DFT results

SCAN gives beta-silicon nitride a calculated E_gap of 5.01 eV. As measured, Si3N4 (amorphous) has a band gap of 5.0 eV (stoichiometric).
SCAN predicts that IrSbSe (#29) has a calculated E_gap of 0.99 eV.